Calculated properties

Within B3LYP, Ba₄Ge₃S₉Cl₂ (P6₃) is found to have a calculated band gap Eg of 4.0 eV. Experimentally, Ba4Ge3S9Cl2 (P63) has a band gap of 2.91 eV (hexagonal).

Within r2SCAN meta-GGA, Na2O2 (P-62m) is found to have a calculated band gap Eg of 2.5 eV.